Computed values

| crystal | space group | system | functional | remark | result |
|---|---|---|---|---|---|
| silver ditungstate | P-1, No. 2 | Sr_Ag, site 2i at 0.22 0.83 0.54, in equilibrium with the phases into which the crystal would decompose | r2SCAN with HSE06 band edges | further charges may be stable | defect formation energy ΔHD,q (q = +1, EF = EV) -0.07 eV |
| Ga2Al2As2O9 | Pbam, No. 55 | Si_Ga | r2SCAN with HSE06 band edges | - | donor level (0/+) above Ev 3.33 eV; donor level (0/+) below Ec 1.67 eV |
| zircon-type scandium vanadate | I41/amd, No. 141 | Mg_Sc, in the growth that favours it most | r2SCAN with HSE06 band edges | - | defect formation energy ΔHD,q (q = +1, EF = EV) 1.34 eV; defect formation energy ΔHD,q (q = -1, EF = EV) 3.15 eV |
| lithium tetrachloroaluminate(010) surface | P21/c, No. 14 | terminated by 2 Cl (out of AlCl3) over AlCl (out of AlCl3) and Cl | r2SCAN meta-GGA | - | γ_surf 0.05 J m-2 |
| CdZnTe2(11-20) surface | R3m, No. 160 | terminated by CdZnTe2 over CdZnTe2, from the bulk band edges | HSE06 hybrid DFT | - | EA 3.88 eV |
| YPdAl2(021) surface | Cmcm, No. 63 | terminated by Y over Al | r2SCAN meta-GGA | - | γ_surf 1.50 J m-2 |
| lanthanum silver oxysulfide(102) surface | P4/nmm, No. 129 | terminated by AgO over S | r2SCAN meta-GGA | - | displacement of surface silver atoms away from the middle of the slab -0.38 Å; displacement of surface oxygen atoms away from the middle of the slab -0.06 Å |
| PdAu2F8(11-1) surface | P21/c, No. 14 | terminated by half a layer of F over F (out of AuF), Au (out of AuF), half a layer of F and F, from the bulk band edges | HSE06 hybrid DFT | - | VBM depth below vacuum 9.82 eV |
| Zn3TeS2 | Cc, No. 9 | F_S, site 4a at 0.4 0.26 0.64, in the growth that favours it most | r2SCAN with HSE06 band edges | further charges may be stable | formation energy with the Fermi level at midgap 1.10 eV |
| CaMnTeO6 | P312 | (0001) surface, ending in half a plane of Ca over 3 O | r2SCAN+U | - | γ_surf 1.02 J m-2 |
| CaFe2Si4O12(11-1) surface | C2, No. 5 | terminated by 0.5 Ca (out of CaO) over O, from the bulk band edges | r2SCAN+U | - | EA 4.03 eV |
| Ag2NiRhF8 | P2/m | (001) surface, ending in half a plane of Ag over 2 F | r2SCAN meta-GGA | - | displacement of surface silver atoms away from the middle of the slab -0.64 Å |
| selenium monosulfide(133) surface | Fddd, No. 70 | terminated by SeS over SeS and SeS | r2SCAN+rVV10 | - | γ_surf 0.05 J m-2 |
| Ge | Fd-3m | Ti migration by the interstitial mechanism, diamond-cubic, charge +2, unpaired electrons: 2 | r2SCAN meta-GGA | - | migration barrier for 3D percolation 1.05 eV |
| RbHfF5 | Cmce, No. 64 | Ba_Rb | HSE06 hybrid DFT | further charges may be stable | donor level (0/+) above Ev 8.49 eV; donor level (0/+) below Ec 0.62 eV |
| YFe2Si2 | I4/mmm | (001) surface, ending in half a plane of Y over Si | r2SCAN meta-GGA | - | average surface stress (fxx + fyy)/2 (positive in tension) 1.8 N/m |